First-principles data

Formula, Space group, System, Method, Δz of surface O (positive away from the slab center) [Å]
LaNiO3, "Pnma, no. 62", "(001) facet, terminated by 2 O over O", r2SCAN meta-GGA, -0.30